Calculated properties

crystal; symmetry; method; remark; magnetic moment [μ_B/atom]
NbNi2Si; Pm; r2SCAN; -; 0.0
CoNiLaSrO6; I-4; r2SCAN; the magnetic order is undecided; 0.0
SnZnAu3Fe3Mo; P4/nmm; r2SCAN; the magnetic order is undecided; 0.0
ThHgTe2; Fm-3m; r2SCAN+rVV10; -; 0.0
Sr2AlSbO5; P212121; r2SCAN; -; 0.0
BaFe2TiO6; R3m; r2SCAN+U; the magnetic order is undecided; 0.2
PdCo2Fe; P4/mmm; r2SCAN; -; 1.7
Mo7V4NbLi2N16; Amm2; r2SCAN; -; 0.0
Fe4NaSb12 skutterudite; -; r2SCAN; -; 0.0
VMnZn3N4; Cmc2_1; r2SCAN; -; 0.1
Nb2Zn2Se5; P1; r2SCAN+rVV10; -; 0.0
Y3CaRb3Te7; R3m; r2SCAN+rVV10; -; 0.0
AlCu2S3; Cc; r2SCAN; -; 0.0
V4PtN3; P6_3/mmc; r2SCAN; -; 0.0
CoCuSe2; R3m; r2SCAN+rVV10; -; 0.0
Rh2Mg3Sb4; P-3m1; r2SCAN+rVV10; -; 0.0
Mo3LaBa3O12; P-1; r2SCAN+U; -; 0.0
ZnSrS2; P2_1/c; r2SCAN; -; 0.0
RuBa2O6; C2/m; r2SCAN; -; 0.3
Mn2VTi3C; P4/mmm; r2SCAN; the magnetic order is undecided; 0.1
SrSb2Te4; R-3m; r2SCAN; -; 0.0
Al4GeO8; Cmm2; HSE06; -; 0.0
V2OS3; C2/m; r2SCAN+rVV10; the magnetic order is undecided; 0.3
Au5Ge3F; P1; PBEsol; -; 0.0